With DFT (r2SCAN), we obtain for Na2Se2O7 (P-1) (at 300 K) a 4ph percentage of the scattering rate of heat-carrying modes of 14 and a 100 × κ_C/(κ_P + κ_C) of 30.
Calculations on HfO2(010) (Pbca) covered by orthorhombic InPO4(011) with r²SCAN+rVV10 yield a dipole potential step across the interface of 0.89 eV.
Calculations on the Ca_i defect in post-titanite CaGe2O5 (in the growth that favours it most) with r²SCAN with HSE06 band edges (remark: further charges may be stable) yield a formation energy at the VBM for charge state +2 of -1.17 eV.
With hybrid DFT (HSE06), we obtain for the N_O defect in a-Al–N–O (42.9 at.% Al, 14.3 at.% N and 42.9 at.% O) (mean over sites) (remark: this method missed its lab check in oxides; a learned potential made the glass) a vertical trap level above the valence band edge for q = 0 → -1 of 3.11 eV, an E_CBM − ε_vert(0→-1) of 1.46 eV, a vertical trap level above the valence band edge for q = -1 → 0 of 0.40 eV and an E_CBM − ε_vert(-1→0) of 4.10 eV.
Calculations on a neutral Sr vacancy in Sr2Bi2O2Se3 (C2/m) (Sr-rich) with DFT (r2SCAN) (remark: ends as Bi on Sr's site beside a vacancy of Bi) yield a ΔM_tot of 0.0 Bohr magnetons.
Calculations on BaCu2SnSeS3 (P1) with r²SCAN+rVV10 yield a root mean square displacement (RMSD) of Ba along the crystallographic a axis at 298 K of 0.116 angstrom, a square root of the b-axis mean-square displacement of Ba at 298 K of 0.113 angstrom, an rms vibrational amplitude of barium in the c direction at 298 K of 0.127 angstrom, a root mean square displacement (RMSD) of Cu along the crystallographic a axis at 298 K of 0.153 angstrom, a square root of the b-axis mean-square displacement of Cu at 298 K of 0.154 angstrom and an rms vibrational amplitude of copper in the c direction at 298 K of 0.126 angstrom.
Calculations on Au-197 Moessbauer spectrometry of Na2AuBi (Cmcm) with r²SCAN+rVV10 yield a quadrupole splitting (QS) at the Au site of -3.88 mm/s, an electric field gradient (EFG) V_zz at gold nuclei of -33.8 ×10²¹ V/m² and a η_Q(Au) of 0.72.
With r²SCAN with spin–orbit coupling, we obtain for n-type carriers in SrCuSbTe3 (P21/m) (remark: The undoped crystal's own electrons and holes change the coefficient by 10 μV/K or more up to 10¹⁸ per cm³ at 600 K and up to 10¹⁹ at 900 K, and the second set's often at heavier doping and lower temperature too. Those values hang on the gap, and on giving electrons and holes the same relaxation time. r2SCAN usually makes a gap too narrow. HSE06 gives these bands a gap of 0.89 eV) a thermoelectric power (TEP) at room temperature with doping of 1e+21 per cubic centimetre of -30 μV K⁻¹.
With r²SCAN with HSE06 band edges, we obtain for the Ti_Nb defect in Nb9O21(PO4) (I-4) (site 8g at 0.11 0.22 -0.01, in the growth that favours it most) (remark: By its imaginary polar vibration the perfect crystal would distort at 0 K, and these numbers are for the undistorted form) a defect formation energy E^f for a mid-gap Fermi level of 0.89 eV.
Calculations on Sc2FeSi2 (Immm) with DFT (r2SCAN) yield a mean spins by Hirshfeld partitioning (Fe) of 1.86 μB.
Calculations on NiIrPt6 (I4/mmm) with r²SCAN with spin–orbit coupling yield an orbital magnetic moment of nickel with spins along c of -0.028 Bohr magnetons, an orbital magnetic moment of iridium with spins along c of 0.150 Bohr magnetons, a m_orb(Ni) for M ∥ [110] of -0.006 Bohr magnetons and a m_orb(Ir) for M ∥ [110] of 0.080 Bohr magnetons.
Calculations on Co on Zn's site in ZnTa2O6 (P42/mnm) (in the growth that favours it most) with r²SCAN with HSE06 band edges (remark: further charges may be stable) yield a defect formation energy E^f for a mid-gap Fermi level of 0.00 eV.
With DFT (r2SCAN), we obtain for Ca2IrZn3 (R-3m) an electric field gradient (EFG) V_zz at iridium nuclei of -2.41 ×10²¹ V/m² and a η_Q(Ir) of 0.00.
With hybrid DFT (HSE06), we obtain for the O_P defect in Na2Ge3P3 (C2/m) (site 4i at 0.25 0 0.8) a (+/-) level relative to the valence band maximum of 1.15 eV and a (+/-) level's depth below the conduction band minimum of 0.57 eV.
With DFT (r2SCAN), we obtain for an Au3In/InGaAs2(110) Schottky contact an interfacial energy of 0.32 J/m2.
Calculations on marcasite-type FeSe2 (Pnnm) with HSE06 with spin–orbit coupling yield a relaxation-time-normalized electrical conductivity of the undoped crystal parallel to the a axis at 900 K of 0.00039 ×10¹⁸ per Ω m s, an undoped electrical conductivity over relaxation time along the b axis at 900 K of 0.00033 ×10¹⁸ per Ω m s and an undoped electrical conductivity over relaxation time along the c axis at 900 K of 0.00062 ×10¹⁸ per Ω m s.